Calculated properties

| crystal | system | functional | remark | mixing energy relative to isostructural Ge$_4$SSe$_3$ and Ge$_4$STe$_3$ sheets [meV atom⁻¹] |
|---|---|---|---|---|
| Ge4STeSe2 | sheet | revTPSS | doubtful: it includes the strain energy of another functional's geometry | 11.11 |